Chemical (antisite) disorder in Al3Lu (Pm-3m, No. 221) (S_LRO = 0.74, versus 1 for the ordered crystal and 0 for random site occupancy) was studied in GGA-PBEsol, where its typical Lu–Lu NN distance equals 3.17 angstrom, its typical nearest-neighbor distance from Lu to Al equals 2.91 angstrom and its typical Al–Al NN distance equals 2.82 angstrom.